{"compound": "Hf-substituted GaN (P63mc, Ga-site dopant fraction 2.78%, dopant concentration 1.2×10²¹ cm⁻³)", "system": "periodic neutral impurities, r2SCAN lattice of the undoped host, spin-orbit coupling neglected", "method": "r2SCAN meta-GGA", "remark": "not checked against measurements", "center of the conduction-band Hf d level relative to the valence band edge [eV]": 4.61, "lower edge of the Hf d level in the conduction band relative to the VBM [eV]": 4.37, "maximum energy of the Hf d band within the conduction band (VBM = 0) [eV]": 5.04, "filling factor of the Hf d level inside the conduction band (CB) [%]": 0.0, "Hf character of the Hf d level in the conduction band [%]": 46}